Calculated properties

Bi3SbTe6 (R-3m), I-for-Te substitution, Wyckoff position 3a at (0, 0, 0), chemical potentials most favourable to the defect by r²SCAN+rVV10 with HSE06 band edges -> formation energy with the Fermi level at midgap 0.72 eV
thallium bismuth disulfide (R-3m), Pb-for-Tl substitution, under the most favorable growth conditions for the defect by r²SCAN+rVV10 with HSE06 band edges -> formation energy at the VBM for charge state +1 -0.40 eV, formation energy at the VBM for charge state 0 0.43 eV
spinel CdSc2Se4, Cd-on-Sc antisite defect, under the most favorable growth conditions for the defect by r²SCAN+rVV10 with HSE06 band edges -> formation energy at the VBM for charge state 0 1.36 eV, formation energy at the VBM for charge state -1 1.40 eV
2H-BaMnO3 (P63/mmc), (11-20) surface, ending in O over BaMnO, from the bulk band edges by r²SCAN+U -> E_vac − E_VBM 6.24 eV